Calculated properties

glassy InGaZnO4, O atom (neighbours Ga at 1.85 Å (which has 4 O), Ga at 1.86 Å (4 O), Zn at 2.00 Å (4 O); 2.83 Å from the defect) at an O vacancy (charge +2; the missing O was bonded to 1 In and 2 Ga; nearest metals In at 2.1 Å, Ga at 2.6 Å, Ga at 2.7 Å, Ga at 2.8 Å and Zn at 3.0 Å)
functional: LAK with a full core hole on r2SCAN geometries
remark: such values missed their lab check; a learned potential made the glass; includes a lasting rearrangement of the glass
oxygen K-edge absorption threshold shift ΔE relative to the same atom in the absence of the defect: -0.47 eV
ΔE_centroid (O K-edge XAS, relative to the same atom without the defect): -0.16 eV